Compound, Symmetry, System, expt., Method, Remark, Result
MoSnSi, #153, -, -, DFT-r2SCAN, -, volume 16.4 Å³ per atom
KFeS₂, #15, "Se atom occupying a S lattice site, 1 out of 16", -, DFT (LDA), doubtful, net spin moment of the cell 0.000 μB
quartz (SiO₂), #152, "(0001)-oriented surface, 9.1-Å-thick slab", "SiO2 (quartz, P3121): mean surface energy = 0.78 J/m² (powder)", rigid-ion Morse (force field), -, surface energy 2.58 J/m²
GeCrTe₃, #148, "two-dimensional (2D) nanosheet, 1 layer thick", -, rev-vdW-DF2, doubtful: the gap is so narrow that the bands may be inverted, mean electron mass 0.71 electron masses
LiGaO₂, #141, "(001)-oriented surface, 6.4-Å-thick slab", -, DFT (LDA), -, electron affinity 4.71 eV
MnHgSSe, #156, "(112̄0)-oriented surface, 6.2-Å-thick slab", -, DFT-PBEsol, -, electron affinity 4.65 eV
ordered Si₂.₅Ge₀.₅N₄, #6, -, -, HSE06@PBE, -, calculated widest gap near the Fermi level 5.634 eV; calculated gap between filled and empty levels 5.634 eV
ordered Ga₀.₆Al₀.₄As₀.₂Sb₀.₈, #8, "(010)-oriented surface, 4.3-Å-thick slab", -, DFT-PBEsol, -, electron affinity 3.82 eV